PBEsol run on HfZrSn2O8 in P-1 finished: formation energy = -2.60 eV atom⁻¹